{"formula": "reaction intermediate for cleavage of the Ga–N bond in GaCl2(H2O)-NH2 (GaN cluster model) by HF in aqueous solution", "case": "3 further explicit waters, etchant at 1 mol/L, a path on which the metal first binds the new group; at this point: with the bond whole and a new group other than water on the metal", "xc": "B3LYP-D4/C-PCM", "Ga-N distance (bond to the leaving group) [Å]": 1.958, "Ga-F distance (new bond) [Å]": 1.833, "angle between the new bond and the bond to the leaving group [degrees]": 105}
{"formula": "second transition state in the aqueous oxidation of the Ga-N bond of Ga(OH)2(H2O)-NH2 (a cluster model of GaN) by H2O2", "case": "3 further explicit waters, etchant at 1 mol/L, multistep oxidation; at this point: N-O forms, Ga-N breaks, O-O breaks and H transfer", "xc": "B3LYP-D4/C-PCM", "Ga-N distance (bond to the leaving group) [Å]": 2.717, "magnitude of the imaginary frequency [cm-1]": 482}
{"formula": "second activated complex formed as HCl splits the gallium–nitrogen bond of Ga(OH)2(H2O)-NHGa(OH)2(H2O) (a cluster mimicking GaN) in aqueous solution", "case": "3 further explicit waters, etchant at 1 mol/L, its parts already together, a path on which the metal first binds the new group; at this point: Ga-N breaks", "xc": "B3LYP-D4/C-PCM", "Ga-N distance (bond to the leaving group) [Å]": 2.935, "magnitude of the imaginary frequency [cm-1]": 97}
{"formula": "second transition state in the aqueous oxidation of the Ga-N bond of GaCl2(H2O)-NH2 (a cluster model of GaN) by H2O2", "case": "3 further explicit waters, etchant at 1 mol/L, multistep oxidation; at this point: Ga-O forms, N-O forms, Ga-N breaks and O-O breaks", "xc": "B3LYP-D4/C-PCM", "Ga-N distance (bond to the leaving group) [Å]": 3.289, "magnitude of the imaginary frequency [cm-1]": 401, "Ga-O distance (forming bond) [Å]": 2.020, "angle between the forming bond and the bond to the leaving group [degrees]": 92}
{"formula": "first transition state in the aqueous cleavage of the Ga-N bond of [Ga(OH)3-NH2]⁻ (a cluster model of GaN in an alkali) by HCl", "case": "3 further explicit waters, etchant at 1 mol/L, its parts already together, a path on which the metal first binds the new group; at this point: Ga-Cl forms", "xc": "B3LYP-D4/C-PCM", "Ga-N distance (bond to the leaving group) [Å]": 2.009, "magnitude of the imaginary frequency [cm-1]": 44, "Ga-Cl distance (forming bond) [Å]": 3.322, "angle between the forming bond and the bond to the leaving group [degrees]": 165}